initially clean monoclinic HfO2(-111) with 10.7 HF per nm² adsorbed, surface area of 1.31 nm² per cell / r²SCAN+rVV10 (remark: a rebuilt layer, which a real surface needn't reach) / ⟨q_Bader⟩, added F, CN_Hf = 1 -0.75 e / mean F-Hf bond distance for added F coordinated to 1 Hf 1.995 Å
fluorinated monoclinic ZrO2(001) with 7.5 bridging fluorine atoms per nm², after adsorbing 1.9 HF molecules per nm², surface area of 1.07 nm² per cell / r²SCAN+rVV10 / ⟨q_Bader⟩, added H, CN_O = 1 0.66 e / mean H-O bond distance for added H coordinated to 1 O 0.973 Å
a rearranged form of amorphous SiO2 with OH, after replacing 4.1 OH per nm² by F, 1.45 nm² cell / r²SCAN+rVV10 (remark: a rebuilt layer, which a real surface needn't reach; one patch of a glass that a learned potential made) / ⟨q_Bader⟩, added F, CN_Si = 1 -0.86 e / mean F-Si bond distance for added F coordinated to 1 Si 1.567 Å
initially clean Ge(100)-p(2×2) with buckled dimers after adsorption of 15.6 F atoms per nm², surface area of 1.28 nm² per cell / r²SCAN+rVV10 (remark: a rebuilt layer, which a real surface needn't reach) / ⟨q_Bader⟩, added F, CN_Ge = 1 -0.70 e / mean F-Ge bond distance for added F coordinated to 1 Ge 1.728 Å
surface formed by adsorbing 7.1 Br per nm² on clean NiSi(010) (Miller indices in the Pnma cell whose shortest axis is b), surface area of 1.13 nm² per cell / r²SCAN+rVV10 (remark: a rebuilt layer, which a real surface needn't reach; the starting surface has a lower form) / ⟨q_Bader⟩, added Br, CN_Si = 1 -0.63 e / mean Br-Si bond distance for added Br coordinated to 1 Si 2.283 Å
Si0.5Ge0.5(100), with OH on each dimer's Si and H on its Ge, on alternate sides of the row, after replacing 2.4 OH per nm² by F, 1.23 nm² cell / r²SCAN+rVV10 (remark: one random arrangement of the alloy) / ⟨q_Bader⟩, added F, CN_Si = 1 -0.88 e / mean F-Si bond distance for added F coordinated to 1 Si 1.611 Å
initially bare MgO(100), after replacing 5.7 O per nm² by 2 F each, 1.41 nm² cell / r²SCAN+rVV10 (remark: a rebuilt layer, which a real surface needn't reach) / ⟨q_Bader⟩, added F, CN_Mg = 3 -0.91 e / mean F-Mg bond distance for added F coordinated to 3 Mg 2.009 Å
initially bare CoSi2(111), ending in a Si-Co-Si trilayer, after adsorbing 0.9 H per nm², surface area of 1.10 nm² per cell / r²SCAN+rVV10 / mean Bader charge (added H bonded to 1 Co and 1 Si) -0.45 e / mean H-Co bond length (added H bonded to 1 Co and 1 Si) 1.595 Å / mean H-Si bond length (added H bonded to 1 Co and 1 Si) 1.716 Å
β-Si3N4(0001) with 6.0 OH and 6.0 NH per nm², after replacing 0.7 OH per nm² by F, 1.50 nm² cell / r²SCAN+rVV10 (remark: the starting surface has a lower form) / ⟨q_Bader⟩, added F, CN_Si = 1 -0.88 e / mean F-Si bond distance for added F coordinated to 1 Si 1.597 Å
HF-adsorbed GaAs(110) (surface density 4.4 HF nm⁻², no preadsorbed species), surface area of 1.35 nm² per cell / r²SCAN+rVV10 / ⟨q_Bader⟩, added H, CN_As = 1 -0.13 e / mean H-As bond distance for added H coordinated to 1 As 1.504 Å
HCl/Y2O3(111) (bixbyite phase, coverage 4.6 nm⁻², clean starting surface), surface area of 1.94 nm² per cell / r²SCAN+rVV10 (remark: a rebuilt layer, which a real surface needn't reach) / ⟨q_Bader⟩, added H, CN_O = 1 0.58 e / mean H-O bond distance for added H coordinated to 1 O 0.967 Å
hydroxylated wurtzite ZnO(0001) bearing 5.6 μ-OH per nm², after Cl replaced 0.9 OH per nm², surface area of 1.08 nm² per cell / r²SCAN+rVV10 (remark: a rebuilt layer, which a real surface needn't reach; the polar slab has an unscreened field) / ⟨q_Bader⟩, added Cl, CN_Zn = 2 -0.70 e / mean Cl-Zn bond distance for added Cl coordinated to 2 Zn 2.493 Å
rearranged hydroxylated (OH-terminated) hexagonal La2O3(0001) surface at an adsorbed HCl coverage of 1.7 nm⁻², surface area of 1.20 nm² per cell / r²SCAN+rVV10 (remark: a rebuilt layer, which a real surface needn't reach) / mean Bader charge (added H bonded to 1 La and 1 O) 0.58 e / mean H-La bond length (added H bonded to 1 La and 1 O) 2.594 Å / mean H-O bond length (added H bonded to 1 La and 1 O) 0.995 Å
HCl/a-Al2O3 (coverage 14.4 nm⁻², clean starting surface), surface area of 1.11 nm² per cell / r²SCAN+rVV10 (remark: a rebuilt layer, which a real surface needn't reach; one patch of a glass that a learned potential made) / ⟨q_Bader⟩, added Cl, CN_Al = 1 -0.81 e / mean Cl-Al bond distance for added Cl coordinated to 1 Al 2.189 Å
initially bare Rh(111), after adsorbing 1.3 H per nm², 0.75 nm² cell / r²SCAN+rVV10 (remark: its electronic state is in doubt; r2SCAN+rVV10's magnetism here may be an artefact) / average Bader charge of added H at an fcc hollow site, bonded to 3 Rh -0.19 e / average d(H–Rh) (added H at fcc site, bound to 3 Rh) 1.846 Å
Si(110) with top-site H termination (one H per top Si atom) and 7.2 F per nm² substituted for H, surface area of 1.25 nm² per cell / r²SCAN+rVV10 / ⟨q_Bader⟩, added F, CN_Si = 1 -0.87 e / mean F-Si bond distance for added F coordinated to 1 Si 1.608 Å
initially bare AlN(10-10), after replacing 6.5 N per nm² by 3 F each, 0.93 nm² cell / r²SCAN+rVV10 (remark: a rebuilt layer, which a real surface needn't reach) / ⟨q_Bader⟩, added F, CN_Al = 2 -0.91 e / mean F-Al bond distance for added F coordinated to 2 Al 1.823 Å
initially clean Cu(111) after adsorption of 4.6 F atoms per nm², surface area of 0.66 nm² per cell / r²SCAN+rVV10 / average Bader charge of added F at an fcc hollow site, bonded to 3 Cu -0.71 e / average d(F–Cu) (added F at fcc site, bound to 3 Cu) 2.048 Å
a rearranged form of bare β-Ga2O3(010), after adsorbing 0.7 HCl per nm², 1.37 nm² cell / r²SCAN+rVV10 (remark: a rebuilt layer, which a real surface needn't reach) / ⟨q_Bader⟩, added Cl, CN_Ga = 2 -0.63 e / mean Cl-Ga bond distance for added Cl coordinated to 2 Ga 2.386 Å
initially clean Ir(111) after adsorption of 7.9 I atoms per nm², surface area of 0.76 nm² per cell / r²SCAN+rVV10 / ⟨q_Bader⟩, added I, CN_Ir = 1 -0.18 e / mean I-Ir bond distance for added I coordinated to 1 Ir 2.716 Å
reconstruction of the fluorinated rutile TiO2 (110) facet with terminally bound and bridging F atoms, after HF adsorption (7.0 molecules nm⁻²), surface area of 1.15 nm² per cell / r²SCAN+rVV10 (remark: a rebuilt layer, which a real surface needn't reach; sensitive to the slab's thickness) / ⟨q_Bader⟩, added F, CN_Ti = 1 -0.62 e / mean F-Ti bond distance for added F coordinated to 1 Ti 1.773 Å
initially clean Al(111) after adsorption of 7.3 Cl atoms per nm², surface area of 0.83 nm² per cell / r²SCAN+rVV10 (remark: a rebuilt layer, which a real surface needn't reach) / ⟨q_Bader⟩, added Cl, CN_Al = 2 -0.90 e / mean Cl-Al bond distance for added Cl coordinated to 2 Al 2.355 Å
Cl adsorbed on clean TiN(100), coverage 16.8 nm⁻², surface area of 0.71 nm² per cell / r²SCAN+rVV10 (remark: a rebuilt layer, which a real surface needn't reach; the slab may be too thin) / ⟨q_Bader⟩, added Cl, CN_Ti = 1 -0.49 e / mean Cl-Ti bond distance for added Cl coordinated to 1 Ti 2.195 Å
GaN(0001), with OH on three in four of the top Ga atoms and H2O on the rest, after adsorbing 3.8 HF per nm², 1.05 nm² cell / r²SCAN+rVV10 (remark: a rebuilt layer, which a real surface needn't reach; the polar slab has an unscreened field; the starting surface has a lower form) / ⟨q_Bader⟩, added H, CN_N = 1 0.41 e / mean H-N bond distance for added H coordinated to 1 N 1.023 Å
Cl adsorbed on clean InP(110), coverage 4.1 nm⁻², surface area of 1.47 nm² per cell / r²SCAN+rVV10 (remark: a rebuilt layer, which a real surface needn't reach) / ⟨q_Bader⟩, added Cl, CN_In = 2 -0.62 e / mean Cl-In bond distance for added Cl coordinated to 2 In 2.554 Å
initially bare Pt(111), after adsorbing 15.0 Br per nm², 0.80 nm² cell / r²SCAN+rVV10 (remark: a rebuilt layer, which a real surface needn't reach; r2SCAN+rVV10's magnetism here may be an artefact) / ⟨q_Bader⟩, added Br, CN_Pt = 1 -0.23 e / mean Br-Pt bond distance for added Br coordinated to 1 Pt 2.443 Å
initially bare cubic TaN(100) with 1.3 N per nm² removed and 3 Cl put in place of each, surface area of 0.77 nm² per cell / r²SCAN+rVV10 (remark: r2SCAN+rVV10's magnetism here may be an artefact; the starting surface has a lower form) / ⟨q_Bader⟩, added Cl, CN_Ta = 1 -0.63 e / mean Cl-Ta bond distance for added Cl coordinated to 1 Ta 2.367 Å
fluorinated rutile SnO2(110), with 4.7 terminal F and 4.7 bridging F per nm², after replacing 3.1 O per nm² by 2 F each, 1.29 nm² cell / r²SCAN+rVV10 (remark: a rebuilt layer, which a real surface needn't reach; sensitive to the slab's thickness) / mean atoms-in-molecules (AIM) charge on added F attached to 2 Sn and sitting more than 0.6 Å below the highest of them -0.76 e / mean bonded F–Sn interatomic distance for introduced fluorine (coordinated by 2 Sn, at least one exceeding its height by more than 0.6 Å) 2.072 Å
MoS2 monolayer with an F adatom density of 2.9 nm⁻², surface area of 1.40 nm² per cell / r²SCAN+rVV10 (remark: a rebuilt layer, which a real surface needn't reach; its electronic state is in doubt) / ⟨q_Bader⟩, added F, CN_Mo = 1 -0.59 e / mean F-Mo bond distance for added F coordinated to 1 Mo 1.857 Å
surface-hydroxylated bixbyite In2O3(111) (3.4 × 10¹⁴ bridging OH/cm²) after HF uptake of 0.6 × 10¹⁴ cm⁻², surface area of 1.78 nm² per cell / r²SCAN+rVV10 / ⟨q_Bader⟩, added H, CN_O = 1 0.60 e / mean H-O bond distance for added H coordinated to 1 O 0.973 Å